[r²SCAN] Zr5Sb3P (space group #193): density ρ = 7.49 g/cm³, formation energy ΔE_cp relative to the most competing phases = 19 meV/atom, energy of cohesion = 5.40 eV atom⁻¹, DOS at the Fermi level = 0.66 per eV per atom
[HSE06+D3] CsGe2Br5 (space group #8): computed smallest direct gap = 2.06 eV, density ρ = 4.29 g/cm³